{"formula": "Ge4ScTiZr4", "sg": "P4/m, #83", "xc": "PBEsol", "remark": "without LO-TO splitting", "top zone-centre optical mode [cm⁻¹]": 267}